Calculated properties

pair of bare Mo(110) and, as its reference, amorphous SiO2 with 4.1 OH/nm², initial uptake of tricarbonyl(cycloheptatriene)molybdenum after the inhibitor pyridine (100 Pa; a full layer wherever it stays), precursor at 10 Pa / transition-state theory on r2SCAN+rVV10 (no better than guessing on published processes) (remark: this method missed its lab check on sticking probabilities; first steps on ideal surfaces, not a film's selectivity; one patch of a glass that a learned potential made; the limits are for a further step that takes 1 s or no time; the slab has a lower form; this approach missed its lab check on selectivity; uptake on Mo(110) is rough; uptake on SiO2 may be too low) / lower limit of log10 of the uptake rate on Mo(110) over that on SiO2 (250 °C) -24.5 / lower limit of log10 of the uptake rate on Mo(110) over that on SiO2 (350 °C) -20.9 / upper limit of log10 of the uptake rate on Mo(110) over that on SiO2 (250 °C) -21.8 / upper limit of log10 of the uptake rate on Mo(110) over that on SiO2 (350 °C) -16.5